amorphous Al1O0.33N0.78 on GaN was studied in r2SCAN (remark: a learned potential made the glass), where its dielectric layer mass density equals 2.86 g cm⁻³ and its ion-clamped dielectric constant of the insulator equals 3.76.